First-principles data

SiI2CH2CHCH2(ads) → CH2CHCH2(ads) + SiI2(ads) on mixed-terminated (Co/Si) CoSi2(110)
functional: harmonic transition-state theory on RPBE//rev-vdW-DF2
remark: an adsorbate has partly split; no saddle, and the path may rise further
log10 of the reverse rate coefficient in s⁻¹ per surface site at 300 °C, for unit coverages of the reacting species: 8.7

clean tantalum (110) surface, reaction SiHMe3 → SiMe3* + H* (dissociative adsorption), in-plane supercell area 1.23 nm²
functional: r2SCAN+rVV10
remark: not checked against measurements
E(product) − E(separated reactants): -2.35 eV
best-site reaction energy, separated reactants to product (best of the sites found): -2.54 eV

bulk solid MnCl2 (R-3m), etch reaction MnCl2(s) + 2 CH3OH(g) → Mn(OCH3)2(g) + 2 HCl(g)
functional: ωB97M-V//r2SCAN+rVV10
remark: only r2SCAN+rVV10 has a lab check's verdict
ΔE_rxn per atom removed (overall reaction): 4.39 eV

Cp2Ru on the clean NiO(100) surface, molecularly adsorbed at 0.73 per nm²
functional: r2SCAN+rVV10
remark: no Hubbard U
Bader net charge on the adsorbed molecule or its fragments: 0.04 e
adsorbate-induced shift of the vacuum level: -0.44 eV
absolute value of the Hirshfeld magnetic moment on the adsorbate: 0.01 μB

PtAl2 (Fm-3m), In on Pt's site, rich limits set by the pure elements or spontaneous vacancies, ignoring other compounds
functional: PBEsol on r2SCAN geometries
remark: not checked against measurements
defect formation energy of dissolved In, Pt-rich chemical potentials, bulk In reference: 3.04 eV
defect formation energy of dissolved In, Al-rich chemical potentials, bulk In reference: 0.44 eV

second intermediate in the aqueous cleavage of the Si-N bond of Si(NH2)3-NH2 (a cluster model of silicon nitride) by water, 6 further explicit waters, in pure water, associative path; at this point: adduct
functional: ωB97M-V/SMD//B3LYP-D4
Wiberg bond order (WBO) of the silicon–nitrogen bond to the leaving group: 0.38
IAO-derived charge of the silicon center: 1.72 e
IAO partial charge of the leaving nitrogen atom: -0.78 e
Wiberg bond index of the newly formed Si–O bond: 0.59

Rh(Me-amd)(CO)2 adsorbed on Rh(111) precovered with 10.2 O per nm², 1.57 nm² cell, Me-amd: N,N'-dimethylacetamidinate
functional: rev-vdW-DF2
shortest adsorbate-surface Rh-Rh bond length: 2.61 Å
minimum adsorbate–surface N–Rh distance: 2.19 Å
minimum adsorbate–surface C–Rh distance: 1.96 Å
r_max(Rh–N), adsorbate-internal bonds: 2.11 Å
r_max(C–N), adsorbate-internal bonds: 1.48 Å
r_max(Rh–C), adsorbate-internal bonds: 2.53 Å

amorphous HfO2 with 2 Cl substituted for each O at 0.8 per nm², from the bare surface, recoil ejection of Cl from the surface, Cl sitting 0.44 Å below the top atom, 2-fold coordinated to substrate Hf, one run after a 7.342 eV kick straight out along the normal, lateral cell area 1.19 nm², 0 K
functional: r2SCAN molecular dynamics
remark: the fragment may still share charge with the slab where its flight was stopped; a learned potential made the glass
E_kin,⊥ of the Cl atom at 8.53 fs: 6.69 eV
E_kin,⊥ of the Cl atom at 17.82 fs: 5.54 eV
E_kin,⊥ of the Cl atom at 26.27 fs: 4.64 eV
E_kin,⊥ of the Cl atom at 37.38 fs: 3.75 eV
E_kin,⊥ of the Cl atom at 49.59 fs: 3.07 eV
E_kin,⊥ of the Cl atom at 62.9 fs: 2.55 eV

diamond (C), nitrogen at a substitutional site adjacent to sulfur at a substitutional site, charge 0, spin 1/2, about Cs symmetry, nucleus: C with 3 C at 1.50 to 1.54 Å and 1 S at 1.68 Å, 1.68 Å from the atom with the most spin, mean of 2 alike
functional: DD-PBE0 on HSE06 geometries
remark: this charge is never the stable one
A_iso(¹³C): 58.8 MHz
¹³C anisotropic hyperfine parameter b (A∥ = a + 2b): 3.22 MHz
Voronoi atomic spin population ρ: 0.042 electrons

hexagonal La2O3 (P-3m1), Ge on La's site next to Y on La's site, charge 0, spin 1/2, about Cs symmetry, nucleus: La with 7 O at 2.34 to 2.70 Å, 3.45 Å from the atom with the most spin, mean of 2 alike
functional: HSE06 hybrid DFT
remark: this charge is never the stable one
Voronoi atomic spin population ρ: 0.005 electrons
N_d↑ − N_d↓ in the atom's PAW sphere: 0.002 electrons
f-electron spin density integrated over the atomic PAW sphere: 0.001 electrons

amorphous InZnO_x (In/Zn = 5/1), O atom (neighbours In at 2.09 Å (which has 4 O), In at 2.13 Å (4 O), In at 2.26 Å (6 O), In at 2.34 Å (6 O); 2.61 Å from the defect) at an O vacancy (charge +2; the missing O was bonded to 3 In and 1 Zn; nearest metals Zn at 2.5 Å, In at 2.6 Å, In at 2.7 Å, In at 2.7 Å and In at 3.0 Å), 1 eV broadening, energies calibrated against the measured ZnO peak
functional: r2SCAN with a full core hole
remark: not checked against measurements; a learned potential made the glass
O K-edge XANES peak height (absolute cross section, peak 1 of 2): 1.07 Mb
cross section at the 2nd of 2 maxima in the O K-edge NEXAFS: 0.79 Mb

gas-phase ligand exchange via proton transfer NbBr5 + (CH3)3CNH2 → Nb((CH3)3CNH)Br4 + HBr
functional: transition-state theory with Eckart tunneling on PW6B95-D3(BJ)//ωB97X-D3(BJ)
remark: the same calculation in ωB97M-V missed its lab check on rates
log₁₀ of the second-order rate constant (cm³ molecule⁻¹ s⁻¹) in the infinite-pressure limit at 100 °C: -20.7
log₁₀ of the second-order rate constant (cm³ molecule⁻¹ s⁻¹) in the infinite-pressure limit at 200 °C: -19.6
log₁₀ of the second-order rate constant (cm³ molecule⁻¹ s⁻¹) in the infinite-pressure limit at 300 °C: -18.9
log₁₀ of the second-order rate constant (cm³ molecule⁻¹ s⁻¹) in the infinite-pressure limit at 400 °C: -18.4

interstitial H near the interface of pseudomorphic Ge on Si(001), 4.1 Å into the Si from interface 1, bonded to 2 Si at charge +1, bonded to 1 Si at charge -1, Fermi level at the VBM of Ge, against H2 molecules
functional: r2SCAN meta-GGA
remark: one site in one model; not checked against measurements
ΔE_f, charge state 0: 1.69 eV
ΔE_f, charge state -1: 1.28 eV

rearranged form of fluorinated α-Al2O3(1-102), with terminal F and bridging F, after adsorbing 4.9 HF per nm², 1.22 nm² slab cell
functional: r2SCAN+rVV10
remark: a rebuilt layer, which a real surface needn't reach; from a provisional projection
bond-averaged ICOHP before surface treatment for the retained back bonds to aluminum of a raised surface oxygen atom binding 2 added H: -5.44 eV
average ICOHP of the intact O–Al back bonds after modification for a lifted surface O atom bonded to 2 added H: -4.98 eV

single Hf atom on free-standing monolayer 1H-MoTe2 with a single Mo vacancy
functional: HSE06+rVV10 on r2SCAN+rVV10 geometries
remark: the same calculation in r2SCAN+rVV10 missed its lab check
binding energy at the most stable site, relative to the free atom (positive = bound): 11.70 eV
most favorable site energy, adatom on the perfect sheet as reference: -9.49 eV

stibnite Sb2S3 (Pnma), interstitial Ru
functional: DD-RSH-CAM
remark: a lower state may be missing; a charge may not be stable; this method missed its lab check
most positive stable charge: 6 e